- BiScIrO6 (P2_12_12): r2SCAN+rVV10 volume 12.7 Å³ per atom
- Y3ScO6 (R3): r²SCAN theoretical band gap 5.15 eV
- VSb3S6 (C2/m): r2SCAN+rVV10 formation energy -0.54 eV per atom
- Ga2HfTaN5 (Cm): r²SCAN volume 12.4 Å³ per atom
- BaNi2Cl6 (P-31m): r2SCAN+U (remark: the magnetic order is undecided) net magnetic moment 0.44 μB per atom
- FeSc2AlO6 (P-6m2): r2SCAN+U volume 10.8 Å³ per atom
- ZnW2O5 (R3m): r²SCAN (remark: the magnetic order is undecided) net magnetic moment 0.03 μB per atom
- LaPrAl2O6 (R32), plane: (0 1 2), along: 1 0 0: r²SCAN ideal shear strength 35.7 GPa, shear strain at the peak stress 32 %
- AuAlWO6 (Pbcm): r²SCAN volume 12.8 Å³ per atom
- VCrGe2 (Fm-3m): r²SCAN largest atomic moment 3.37 μB, magnetisation 0.13 T, size of the spin polarisation at Fermi level 3 %, lead of parallel spins over the best other order -253 meV per magnetic atom
- MnVN (P4/nmm): r²SCAN density 6.46 g/cm³, energy above competing phases 58 meV/atom, states at Fermi level 0.37 per eV per atom
- VSe (vanadium monoselenide) (P6_3/mmc): r2SCAN+rVV10 shear modulus 53 GPa, Young's modulus 132 GPa